Calculated properties

tetragonal CuTeBr (P4122), carriers: electrons; HSE; least vertical distance from the electrons' band to the next, near its edge, in HSE06 without spin-orbit coupling, up to 5 eV: 0.00 eV